[BEEF-vdW] Co4Si in I4/m, -0.5% uniaxial strain along [001]: net moment = 0.96 μB/atom
[DFT-PBEsol] MgMn3Se2Te2 in P3m1, at 8 GPa: net moment = 1.14 μB/atom
[PBEsol+SOC] MnCo4Ga3 in R-3m, no. 166: net moment = 0.57 μB/atom
[DFT-PBEsol] TbNbSi in P4/nmm, no. 129: net moment = 2.19 μB/atom
[r²SCAN+rVV10] Sr2MnWO6 in I4/m, no. 87 (remark: not the ground state): net moment = 0.50 μB/atom
[DFT (LDA)] TiVMo2O6 in R3, no. 146, (0001) in-plane biaxial strain of +2.4% (remark: doubtful): net moment = 0.10 μB/atom
[hybrid DFT (HSE06)] NaTiSe2 in I-4m2, no. 119: net moment = 0.25 μB/atom
[PBEsol+SOC] Ti2PdAu in Fm-3m, on the lattice of Sc2PdAu: net moment = 0.43 μB/atom
[DFT-PBEsol] BaTiMnAs2O in Pmmm: net moment = 0.48 μB/atom
[MS0] CoPd2Ni in P4/mmm, no. 123 (remark: doubtful: the cell isn't fully relaxed): net moment = 0.98 μB/atom
[r²SCAN-L] Mn2RhB2 in Cmmm, no. 65: net moment = 1.23 μB/atom
[DFT (r2SCAN)] Mn3AuN in P-4m2, no. 115: net moment = 0.00 μB/atom